Simulation summary

LAK on r2SCAN geometries predicts that an O atom (bonded to 1 In and 2 Ga at 1.86 to 2.06 Å) in a-InGaO (In:Ga = 1:2) (non-defective cell, melt-quench realization 4) (remark: such values missed their lab check; a learned potential made the glass) has an oxygen-17 quadrupolar coupling C_Q of 4.10 MHz.
rev-vdW-DF2//r2SCAN+rVV10 gives fluorinated m-ZrO₂(001) (7.5 bridging F nm⁻²) after exchange of 1.9 O nm⁻² for 2 F apiece (1.07 nm^2 surface supercell) (remark: a rebuilt layer, which a real surface needn't reach) a vacuum level shift relative to the unmodified surface, referenced to the electrostatic potential deep in the slab of 0.60 eV.
r2SCAN+rVV10 on r2SCAN geometries gives one impact of a neutral 15 eV Ar atom on amorphous Al₂O₃ (bare surface) (perpendicular incidence, impact site 0.1 Å from the centre of the largest hollow among the top atoms, path missing O (1.6 Å below the top) by 0.60 Å and Al (1.7 Å below the top) by 1.78 Å, slab temperature 0 K) (remark: not checked against measurements; one trajectory, not a mean; a learned potential made the glass; too near zero to tell its sign) a permanent energy change of the relaxed substrate and any sputtered or scattered species at rest, referenced to the unbombarded substrate and free projectile of 0.02 eV.
DFT-r2SCAN predicts that an O atom (bonded to 2 Ga and 2 Zn; to 2 Ga and 1 Zn without the defect; 2.33 Å from the defect) at an O vacancy holding two H (charge +2; as one H on metal and a hydroxyl; the missing O was bonded to 1 Ga and 3 Zn; nearest metals Ga at 1.8 Å, Zn at 1.9 Å, Zn at 2.5 Å, Ga at 3.2 Å and Zn at 3.2 Å) in a-GaZnO (Ga:Zn = 1:5) (remark: not checked against measurements; a learned potential made the glass; without the cell's charged background, about 0.2 eV higher per unit of positive charge; with the core hole its sign may differ) has an initial-state O 1s core-level shift (CLS) from the mean O binding energy in the defect-free film of 0.20 eV and an O 1s BE shift (initial state only, same atom, defective minus pristine) of 0.29 eV.